Computed values

crystal & symmetry & method & result \\
\hline
Cr4InAlC2 & P-6m2 & MACE-MPA-0 (machine-learned potential) & ΔE$_{f}$ -0.08 eV/atom \\
orthorhombic In$_{3}$P$_{2}$As & Pmn2$_{1}$ & TASK & CBM effective mass 0.08 mₑ \\